With r2SCAN ΔSCF, we obtain for a Ga atom (with a share of the trapped electrons; neighbours O at 1.86, 1.87 and 2.03 Å; nearest metal Ga at 2.60 Å; 2.44 Å from the defect) at interstitial H (charge -1; as a hydroxyl; nearest metals Ga at 2.4 Å, Ga at 2.4 Å, Ga at 2.5 Å, In at 2.6 Å and Ga at 2.8 Å) in In-Ga-Zn oxide (amorphous, 1:4:1 metal atomic ratio) (remark: not checked against measurements; a learned potential made the glass; metals trap two of the electrons, and in HSE06 such forms are almost never as stable as charge +1; includes a lasting rearrangement of the glass; without the cell's charged background, about 0.2 eV higher per unit of positive charge) a ΔEB(Ga 2p) with respect to the pristine-film Ga average of -0.51 eV.
With one-shot HSE06 on r2SCAN+rVV10 orbitals and geometries, we obtain for a free-standing (011) film of 8 cation layers cut from antipolar orthorhombic (Pbca) Hf0.5Zr0.5O2 (indexed on a 10.0 × 5.2 × 5.1 Å cell, Hf and Zr in alternate planes, with 3 H2O taken up on each face per 73 Å² cell) (remark: the same calculation in r2SCAN+rVV10 missed its lab check) a surface energy (mean of both faces, relative to the crystal and free H2O at 0 K) of 0.48 J/m2 and a binding energy per adsorbed H2O relative to the pristine film (negative for favorable binding) of -1.835 eV.